Relaxed structures from a DFT study of these cases:
- a Si dangling bond (backed by two C and one N) with added F near the interface of nitrided SiO2 on 4H-SiC(11-20)
- a Si dangling bond (backed by two C and one N) near the interface of nitrided SiO2 on 4H-SiC(11-20)

They can include metastable forms and reference structures, such as a clean host or a free molecule. Learned potentials proposed many of the starting structures, and made any amorphous part.

A periodic cell (C68FH4N12O60Si107, net moment 1 μB), relaxed in HSE06:
252
Lattice="10.6618 0 0 0 10.0772 0 0.2082 1.0451 27.3764" pbc="T T T"
Si 2.633 0.168 0.606
C 2.723 2.129 0.571
Si 0.95 2.881 0.638
Si 8.011 0.403 0.732
Si 9.953 5.386 0.683
Si 6.198 7.815 0.72
C 6.3 9.689 0.71
Si 6.262 2.852 0.793
Si 4.591 5.282 0.789
Si 0.939 7.84 0.777
N 7.846 2.15 0.918
N 0.875 4.641 0.851
N 6.211 4.602 0.907
N 4.63 7.033 0.919
N 10.016 7.134 0.903
N 1.007 9.601 0.855
C 0.039 2.124 2.126
C 8.935 4.667 2.121
C 3.618 9.656 2.131
Si 0.076 0.234 2.169
Si 5.374 0.262 2.205
Si 3.58 2.742 2.206
Si 8.909 2.776 2.176
C 3.581 4.639 2.225
Si 1.818 5.27 2.199
Si 7.166 5.283 2.202
C 1.879 7.149 2.221
C 7.209 7.17 2.155
Si 3.648 7.749 2.213
Si 8.984 7.797 2.18
C 8.962 9.7 2.156
C 5.342 2.144 2.252
Si 2.72 0.214 3.711
Si 8.065 0.252 3.727
C 2.691 2.115 3.73
C 8.057 2.152 3.745
Si 0.914 2.751 3.709
C 0.934 4.644 3.735
Si 9.82 5.282 3.721
C 9.833 7.183 3.743
Si 6.298 7.798 3.73
C 0.942 9.675 3.733
C 6.285 9.69 3.728
Si 6.27 2.768 3.762
C 6.285 4.661 3.759
Si 4.499 5.274 3.758
C 4.519 7.174 3.768
Si 0.961 7.782 3.753
Si 0.044 0.244 5.249
C 10.69 2.11 5.232
Si 5.401 0.239 5.272
C 5.386 2.135 5.29
Si 3.607 2.75 5.272
Si 8.932 2.764 5.279
C 3.616 4.641 5.285
C 8.933 4.651 5.264
Si 1.836 5.247 5.272
Si 7.164 5.288 5.287
C 1.846 7.159 5.296
C 7.177 7.18 5.267
Si 3.625 7.793 5.292
Si 8.944 7.809 5.268
C 3.62 9.681 5.263
C 8.937 9.693 5.264
C 0.947 4.499 6.726
C 2.732 2.122 6.814
C 8.055 2.141 6.826
Si 0.931 2.665 6.767
Si 6.28 2.772 6.818
C 6.272 4.658 6.828
Si 4.493 5.287 6.82
Si 9.849 5.271 6.797
C 4.528 7.18 6.824
C 9.835 7.199 6.781
Si 6.302 7.803 6.808
Si 0.949 7.883 6.784
C 6.29 9.694 6.812
C 0.94 9.752 6.793
Si 2.74 10.32 6.808
Si 8.066 10.323 6.814
C 7.183 7.177 8.346
Si 5.422 10.35 8.349
C 10.717 2.122 8.358
C 5.398 2.163 8.355
Si 3.611 2.737 8.364
Si 8.945 2.763 8.368
C 8.947 4.649 8.357
C 3.581 4.668 8.362
Si 1.739 4.925 8.359
Si 7.174 5.284 8.359
F 0.559 6.083 8.36
C 1.925 7.65 8.35
Si 8.961 7.794 8.355
Si 3.716 7.857 8.364
C 3.655 9.742 8.358
C 8.951 9.685 8.358
Si 10.719 10.322 8.371
C 2.728 2.124 9.918
C 8.051 2.14 9.911
Si 6.277 2.775 9.895
C 6.271 4.66 9.895
Si 4.496 5.292 9.901
Si 9.842 5.266 9.918
C 4.535 7.185 9.907
C 9.838 7.196 9.928
Si 6.31 7.805 9.887
Si 0.955 7.882 9.922
C 6.292 9.696 9.88
Si 2.742 10.32 9.913
Si 8.068 10.322 9.903
Si 0.924 2.662 9.951
C 0.944 4.496 9.992
C 0.942 9.749 9.957
C 5.389 2.149 11.42
C 3.631 4.658 11.438
Si 1.843 5.241 11.439
Si 7.151 5.291 11.439
C 1.856 7.163 11.4
C 7.181 7.185 11.42
Si 3.639 7.795 11.447
Si 8.96 7.81 11.441
Si 5.408 10.325 11.412
C 10.683 2.105 11.48
Si 8.915 2.748 11.473
Si 3.601 2.765 11.458
C 8.918 4.64 11.453
C 3.62 9.691 11.455
C 8.935 9.696 11.454
Si 10.705 10.313 11.511
C 2.665 2.144 13.034
C 8.016 2.128 13.047
Si 0.887 2.719 13.021
Si 6.252 2.773 12.979
C 0.93 4.624 12.986
C 6.268 4.663 13.016
Si 4.486 5.291 12.998
Si 9.843 5.284 12.959
C 4.559 7.172 13.013
C 9.894 7.17 12.96
Si 1.001 7.781 12.965
Si 6.323 7.798 12.972
C 6.296 9.693 12.953
Si 2.708 10.335 12.999
Si 8.071 10.303 13.016
C 0.955 9.67 13.086
N 5.219 2.142 14.246
N 2.022 7.102 14.225
N 10.574 2.002 14.332
N 3.49 4.625 14.304
N 7.331 7.139 14.265
N 9.014 9.578 14.347
Si 1.883 5.373 14.408
Si 8.941 7.817 14.431
Si 5.346 10.459 14.365
Si 8.994 2.768 14.538
Si 3.642 2.875 14.462
C 9.002 4.67 14.546
Si 7.247 5.383 14.46
Si 3.591 7.823 14.471
C 3.651 9.688 14.474
Si 10.6 10.327 14.571
H 3.14 10.044 15.377
O 6.339 10.124 15.584
O 0.921 5.17 15.726
O 9.641 7.114 15.744
H 8.414 2.277 15.805
O 6.463 4.944 15.803
Si 9.983 5.508 15.912
O 4.171 7.327 15.903
O 3.149 2.527 15.991
O 0.44 9.905 16.09
O 4.155 4.683 17.116
Si 5.734 5.055 17.22
Si 6.381 10.018 17.164
Si 3.336 3.324 17.407
O 9.546 5.069 17.405
Si 4.625 7.598 17.425
O 5.122 9.121 17.617
O 7.752 9.335 17.602
Si 0.527 9.977 17.722
O 6.402 1.413 17.774
O 5.826 6.568 17.761
O 0.404 1.446 18.135
O 1.905 3.576 18.079
O 6.403 4.003 18.237
O 1.94 9.424 18.28
O 4.221 2.511 18.5
O 3.417 7.335 18.46
O 10.063 9.163 18.567
Si 5.826 2.573 18.707
Si 0.946 2.67 19.015
Si 9.874 5.029 18.984
Si 8.514 9.291 19.016
O 0.435 6.041 19.323
Si 2.738 8.5 19.346
O 10.318 3.543 19.43
O 7.893 8.03 19.806
O 8.618 5.5 19.898
O 8.253 10.595 19.948
O 3.937 9.302 20.066
O 6.302 2.341 20.215
O 1.803 2.18 20.289
O 1.786 7.897 20.509
Si 0.658 6.779 20.749
Si 8.433 6.865 20.769
Si 7.196 1.218 20.961
O 9.9 7.395 21.236
Si 4.554 9.783 21.473
O 6.132 10.165 21.451
O 3.732 1.038 21.829
Si 2.346 1.842 21.755
O 1.03 5.705 21.905
O 7.463 6.622 22.027
O 8.043 1.977 22.115
O 1.175 0.981 22.479
O 4.308 8.595 22.538
O 2.662 3.165 22.636
O 9.676 4.119 22.66
O 6.998 4.227 22.945
Si 8.317 3.283 23.041
Si 0.179 5.154 23.171
Si 6.839 5.805 23.291
O 5.305 6.318 23.552
Si 4.938 7.892 23.841
O 10.186 6.365 23.986
O 6.39 8.535 24.066
Si 1.02 10.851 24.074
Si 2.322 3.393 24.199
O 1.207 4.54 24.244
O 10.134 10.733 24.442
O 1.9 9.594 24.533
O 8.568 2.784 24.566
O 7.693 5.993 24.662
O 1.653 2.063 24.82
O 7.56 10.521 25.02
O 3.6 3.749 25.102
Si 9.098 6.663 25.119
O 4 8.233 25.128
O 8.884 8.26 25.054
Si 8.888 1.337 25.195
Si 7.43 8.934 25.205
Si 2.845 9.178 25.772
Si 4.045 3.994 26.631
O 9.535 6.129 26.583
O 6.907 8.406 26.63
O 3.389 10.491 26.62
O 9.159 1.329 26.781
O 5.594 3.474 26.842
H 0.423 3.618 26.776
O 1.891 8.372 26.799
O 4.116 5.618 26.858
H 5.97 11.079 27.196

A periodic cell (C68FH4N12O60Si107, charge -1), relaxed in HSE06:
252
Lattice="10.6618 0 0 0 10.0772 0 0.2082 1.0451 27.3764" pbc="T T T"
Si 2.636 0.168 0.616
C 2.725 2.129 0.575
Si 8.014 0.404 0.74
Si 0.951 2.879 0.651
Si 9.956 5.386 0.689
Si 6.2 7.814 0.726
C 6.303 9.689 0.711
Si 6.265 2.851 0.799
N 0.88 4.641 0.845
Si 4.595 5.281 0.794
Si 0.94 7.841 0.781
N 7.85 2.15 0.916
N 6.215 4.601 0.904
N 4.63 7.033 0.913
N 10.016 7.135 0.894
N 1.009 9.603 0.858
C 0.042 2.124 2.134
C 8.939 4.667 2.119
C 3.622 9.655 2.132
Si 0.079 0.235 2.181
Si 5.377 0.261 2.212
Si 3.584 2.742 2.215
Si 8.913 2.777 2.183
C 3.585 4.638 2.223
Si 1.82 5.268 2.202
Si 7.17 5.28 2.205
C 1.88 7.149 2.217
C 7.211 7.168 2.152
Si 3.65 7.747 2.216
Si 8.987 7.795 2.181
C 8.966 9.699 2.155
C 5.346 2.143 2.253
Si 2.722 0.213 3.72
Si 8.07 0.256 3.732
C 2.695 2.113 3.731
C 8.065 2.153 3.746
Si 0.918 2.749 3.727
C 0.937 4.641 3.729
Si 9.823 5.28 3.733
C 9.835 7.183 3.735
Si 6.299 7.795 3.734
C 0.943 9.679 3.74
C 6.29 9.688 3.728
Si 6.276 2.767 3.769
C 6.292 4.659 3.756
Si 4.505 5.271 3.765
C 4.522 7.171 3.764
Si 0.962 7.785 3.758
Si 0.061 0.234 5.282
Si 5.4 0.234 5.277
C 0.05 2.118 5.266
C 5.387 2.129 5.287
Si 3.607 2.747 5.281
Si 8.944 2.763 5.291
C 3.62 4.636 5.279
C 8.943 4.647 5.267
Si 1.841 5.252 5.267
Si 7.176 5.281 5.292
C 1.851 7.159 5.279
C 7.175 7.177 5.264
Si 3.625 7.788 5.294
Si 8.94 7.82 5.257
C 3.622 9.678 5.263
C 8.942 9.7 5.26
C 0.99 4.579 6.748
C 2.734 2.117 6.82
C 8.049 2.123 6.818
Si 0.956 2.735 6.803
Si 6.279 2.762 6.822
C 6.267 4.649 6.814
Si 4.495 5.272 6.827
Si 9.85 5.279 6.84
C 4.52 7.171 6.822
C 9.806 7.216 6.757
Si 0.959 7.799 6.818
Si 6.291 7.791 6.811
C 0.957 9.689 6.822
C 6.286 9.681 6.811
Si 2.736 10.311 6.818
Si 8.06 10.316 6.812
C 7.171 7.165 8.346
Si 5.405 10.326 8.349
C 5.395 2.139 8.355
C 10.72 2.129 8.357
Si 8.926 2.739 8.367
Si 3.615 2.76 8.364
C 3.615 4.643 8.361
C 8.861 4.583 8.357
Si 1.811 5.274 8.358
Si 7.148 5.262 8.359
F 0.063 5.914 8.356
C 1.918 7.212 8.353
Si 3.654 7.816 8.364
Si 8.948 7.801 8.354
C 3.637 9.699 8.357
C 8.946 9.692 8.357
Si 0.065 10.316 8.37
C 2.73 2.12 9.911
C 8.045 2.122 9.918
Si 0.948 2.733 9.914
Si 6.275 2.764 9.891
C 6.267 4.651 9.908
Si 4.498 5.277 9.894
Si 9.843 5.274 9.874
C 4.527 7.176 9.909
Si 0.966 7.797 9.892
Si 6.298 7.793 9.885
C 0.958 9.688 9.926
C 6.288 9.683 9.881
Si 2.738 10.311 9.902
Si 8.062 10.315 9.903
C 0.987 4.578 9.967
C 9.81 7.214 9.95
C 5.389 2.143 11.422
C 10.705 2.114 11.446
Si 3.601 2.762 11.449
C 8.927 4.636 11.449
C 3.635 4.653 11.445
Si 1.848 5.247 11.445
Si 7.163 5.284 11.434
C 1.861 7.164 11.419
C 7.179 7.183 11.424
Si 3.638 7.791 11.444
Si 5.407 10.32 11.407
Si 8.926 2.748 11.459
Si 8.956 7.821 11.451
C 3.621 9.689 11.453
C 8.939 9.704 11.457
Si 10.72 10.305 11.476
Si 9.847 5.282 12.946
C 2.668 2.141 13.032
C 8.021 2.13 13.045
Si 0.891 2.718 13.002
Si 6.256 2.772 12.972
C 0.933 4.621 12.992
C 6.272 4.661 13.018
Si 4.49 5.287 12.993
C 4.56 7.17 13.018
C 9.896 7.17 12.968
Si 1.003 7.782 12.964
Si 6.323 7.795 12.969
C 6.3 9.692 12.952
Si 2.711 10.334 12.99
Si 8.075 10.307 13.011
C 0.957 9.672 13.078
N 5.223 2.143 14.247
N 2.02 7.105 14.237
N 10.578 2.002 14.32
N 3.494 4.625 14.309
N 7.331 7.139 14.27
N 9.014 9.579 14.35
Si 1.884 5.372 14.406
Si 8.943 7.816 14.43
Si 5.346 10.46 14.355
Si 8.998 2.769 14.526
Si 3.644 2.875 14.451
C 9.005 4.671 14.545
Si 7.252 5.383 14.452
Si 3.59 7.822 14.466
C 3.652 9.687 14.471
Si 10.601 10.33 14.552
H 3.14 10.047 15.372
O 6.332 10.125 15.585
O 0.924 5.172 15.734
H 8.428 2.279 15.801
O 6.472 4.947 15.806
O 9.637 7.115 15.753
Si 9.985 5.509 15.903
O 4.171 7.334 15.908
O 3.153 2.528 15.989
O 0.441 9.915 16.084
O 4.159 4.688 17.122
Si 5.739 5.06 17.214
Si 6.381 10.022 17.16
Si 3.341 3.328 17.397
O 9.55 5.07 17.404
Si 4.63 7.601 17.424
O 5.129 9.123 17.631
O 7.754 9.341 17.601
Si 0.529 9.982 17.71
O 6.409 1.414 17.78
O 5.829 6.571 17.766
O 0.412 1.449 18.141
O 1.913 3.581 18.082
O 6.406 4.008 18.239
O 1.94 9.425 18.276
O 4.224 2.514 18.497
O 3.425 7.34 18.469
O 10.067 9.172 18.566
Si 5.828 2.578 18.702
Si 0.955 2.675 19.014
Si 9.88 5.033 18.976
Si 8.518 9.297 19.011
O 0.441 6.046 19.323
Si 2.739 8.507 19.343
O 10.327 3.549 19.433
O 7.899 8.036 19.805
O 8.627 5.504 19.898
O 8.255 10.6 19.948
O 3.931 9.317 20.068
O 6.302 2.349 20.214
O 1.808 2.19 20.294
O 1.79 7.902 20.509
Si 0.662 6.785 20.747
Si 8.439 6.87 20.765
Si 7.197 1.225 20.956
O 9.904 7.401 21.235
O 6.133 10.173 21.449
Si 4.554 9.791 21.473
O 3.736 1.047 21.837
Si 2.349 1.851 21.76
O 1.032 5.711 21.905
O 7.467 6.628 22.023
O 8.044 1.985 22.111
O 1.176 0.989 22.481
O 4.313 8.6 22.535
O 2.664 3.173 22.642
O 9.68 4.123 22.661
O 7.002 4.235 22.942
Si 8.32 3.288 23.041
Si 0.181 5.161 23.173
Si 6.844 5.813 23.29
O 5.308 6.325 23.546
Si 4.94 7.898 23.842
O 10.184 6.373 23.982
O 6.393 8.54 24.064
Si 1.021 10.858 24.077
Si 2.324 3.401 24.208
O 1.211 4.551 24.244
O 10.133 10.74 24.439
O 1.905 9.603 24.53
O 8.569 2.787 24.563
O 7.697 5.999 24.659
O 1.647 2.072 24.821
O 7.561 10.525 25.009
O 3.603 3.752 25.107
Si 9.102 6.669 25.124
O 3.999 8.24 25.123
O 8.884 8.266 25.051
Si 8.887 1.34 25.199
Si 7.43 8.94 25.207
Si 2.846 9.185 25.777
Si 4.047 3.994 26.642
O 9.541 6.131 26.579
O 6.905 8.411 26.627
O 3.39 10.498 26.619
O 9.157 1.328 26.779
O 5.597 3.474 26.842
H 0.427 3.612 26.786
O 1.886 8.377 26.793
O 4.121 5.62 26.856
H 5.971 11.081 27.2
